compound  space group  case  theory  remark  result
wurtzite GaN  P63mc  Fe on Ga's site next to Sc on Ga's site, charge +1, spin 2, about C1 symmetry, nucleus: Ga with 4 N at 1.92 to 1.98 Å, 3.23 Å from the atom with the most spin  PBEsol on HSE06 geometries  the isotropic part lacks core polarization  isotropic ⁶⁹Ga hyperfine coupling a 16.1 MHz; axial ⁶⁹Ga hyperfine coupling b (A∥ = a + 2b) 2.29 MHz
W-O bond breaking by acid hydrolysis (H3O⁺, aqueous) in the WO2(OH)-OWO2OH cluster model of WO3  -  hydrolysis in 1 M etchant with 6 extra explicit solvent waters  ωB97M-V/SMD//B3LYP-D4  this method missed its lab check; includes the metal's uptake of water; the metal may hold too few waters; forms with a further bridge, which can be much lower, were left out  electronic energy of the reactant complex relative to the separated reactants -136.1 kJ/mol; electronic energy of the transition state relative to the separated reactants (W-O breaks) -86.9 kJ/mol; electronic energy of the product complex relative to the separated reactants -102.7 kJ/mol